crystal, space group, system, theory, remark, result
baddeleyite (zirconia), -, "oxygen self-interstitial, charge +1, spin 1/2, about C1 symmetry, nucleus: Zr with 8 O at 2.05 to 2.79 Å, 2.79 Å from the atom with the most spin", DFT-HSE06, this charge is never the stable one; the isotropic part lacks core polarization, axial ⁹¹Zr hyperfine coupling b (A∥ = a + 2b) -2.06 MHz
amorphous Ta2O5 with 4.7 OH per nm², -, "reaction MoCl5 → MoCl4* + Cl* at a full inhibitor layer of acetic acid (bound by AcOH + OH* → C2H3O2* + H2O; 3.9 per nm²), less one molecule per cell,, 1.27 nm² cell", optB88-vdW//r2SCAN+rVV10, not checked against measurements; in the adsorbed product the ligand only bridges to the surface; one patch of a glass that a learned potential made; the slab has a lower form, reaction energy (from the separated reactants to the adsorbed products) -1.11 eV
a-Al2O3 with an OH site density of 7.2 sites/nm², -, "reaction MoCl5 → MoCl4* + Cl* at a full inhibitor layer of 1-octanethiol (bound by OctSH + OH* → C8H17S* + H2O; 4.5 per nm²), in-plane cell area 1.11 nm², pressure of the gas 10 Pa", transition-state theory on r2SCAN+rVV10, "not checked against measurements; from a constrained structure, not a true saddle; one patch of a glass that a learned potential made; the final products' energy is unknown; the slab has a lower form; with estimated vibrations", "log10 of the net rate per site in s⁻¹, ignoring competing reactions (250 °C) -25.8; log10 of the net rate per site in s⁻¹, ignoring competing reactions (400 °C) -20.6; log10 of the net rate per site in s⁻¹, ignoring competing reactions (550 °C) -17.3"
OH-functionalized amorphous SiO2 at 4.1 OH/nm², -, "etch step (*O)3SiF + H2(g) → (*O)2SiHF + *OH (H2 breaking the Si-O back bond), Si site, starting coordination 1 F (1.58 Å) + 3 O (1.60, 1.61, 1.63 Å), rupture of the 1.63 Å bond, lateral cell area 1.45 nm²", r2SCAN+rVV10, "one patch of a glass that a learned potential made; one site of one small amorphous model; the reference surface relaxed to a lower form; the surface is metastable, as it has a lower form", "highest occupied level of the slab (before the step, relative to vacuum) -8.30 eV; lowest unoccupied level of the slab (before the step, relative to vacuum) -2.08 eV; change in the cell's outward dipole (at the transition state, from the surface before the step) 0.00 e Å"
"loss of one O atom from adsorbed O3 to the Ru(10-11) surface, leaving O2* and O*", -, -, r2SCAN+rVV10//rev-vdW-DF2, "the same calculation in rev-vdW-DF2 missed its lab check; it probably has a faster way to split; no saddle, as the path falls straight to the products; a reactant or product has no intact minimum", energy of the proposed path's top relative to the gas-phase reactant -4.67 eV
gas-phase dissociative electron attachment e⁻ + Rh(CO)(CNMe) → Rh(CO) + CNMe⁻ (as loosely held pieces), -, CNMe: methyl isocyanide, PBE0-D3(BJ)//ωB97X-D3(BJ), not checked against measurements, thermochemical threshold energy at 0 K 2.19 eV
C2/m β-Ga2O3 with 8.33% Ta-for-Ga substitution (3.2×10²¹ dopants per cm³), -, "periodically repeated neutral dopants, site with 6 O neighbors, r2SCAN lattice constants of the pristine host, no SOC", HSE06 on r2SCAN geometries, "not checked against measurements; dopant states pin the Fermi level, so the carrier count is an estimate", calculated mean energy of the majority-spin Ta d level in the gap (above the valence band edge) 4.05 eV; calculated bottom of the majority-spin Ta d level in the gap (above the valence band edge) 3.78 eV; calculated top of the majority-spin Ta d level in the gap (above the valence band edge) 4.34 eV; filling of the majority-spin Ta d level in the gap 100 %; share on Ta of the majority-spin Ta d level in the gap 77 %
"wurtzite ZnO alloyed with Na and In at 4.17% and 4.17% of the cation sites, respectively", -, "stress-free, Zn44Na2In2O48 SQS supercell, one configuration, monodomain", DFT-HSE06, the same calculation in r2SCAN+rVV10 missed its lab check, "piezoelectric constant d33 11.8 pm/V; piezoelectric constant d31 -5.5 pm/V; piezoelectric constant d15 -10.5 pm/V; piezoelectric constant d33,f of a clamped film (along c) 6.24 pm/V"
isolated Mo adatom on W(110) whose top layer contains Cr at a fraction of 1/4, -, -, RPBE, not checked against measurements; the slab's magnetism may be an artefact; the added element's arrangement is assumed, hopping diffusion barrier in the easiest direction 1.203 eV
gaseous Ir(acac)(CO)2, -, acac: acetylacetonate, ωB97X-D3(BJ), -, dipole moment 4.24 D
Sr adatom (single atom) on defect-free freestanding graphene, -, at the site where it adsorbs, r2SCAN+rVV10, this method missed its lab check, distance from the sheet's mid-plane 2.48 Å
monoclinic IGZO, P2/m, "fluorine interstitial neighboring substitutional fluorine on the oxygen site, Ga and Zn ordered in rows, charge +1, spin 1/2, on the O site with 2 Ga and 2 Zn at a mean 1.99 Å, about C1 symmetry, nucleus: O with 1 Ga at 1.81 Å and 2 Zn at 2.11 to 2.13 Å, with the most spin", DFT-HSE06, -, net p spin on the atom (in its PAW sphere) 0.421 electrons
2H-tungsten diselenide, -, substitutional lead on the tungsten site, DFT-HSE06, -, highest stable charge 0.00 e; lowest stable charge -2 e
A-type lanthanum oxide, -, substitutional erbium on the lanthanum site, DD-RSH-CAM, the carriers may be the host's own; a charge may not be stable; a further charge may be stable, highest stable charge 2 e
gaseous HfS, -, name: hafnium monosulfide, PBE0-D3(BJ)//ωB97X-D3(BJ), "not checked against measurements; includes a large, rough spin-orbit shift", vertical electron affinity 1.18 eV; adiabatic electron affinity 1.26 eV; anion vertical detachment energy 1.41 eV
Si0.5Ge0.5(100)-2×1 surface with one chlorine atom bonded to each end of every dimer, -, "reaction B2H6 → B2H5* + H*, 1.22 nm² of surface per supercell", r2SCAN+rVV10, not checked against measurements; one random arrangement of the alloy, reaction energy (from the separated reactants to the adsorbed products) 0.64 eV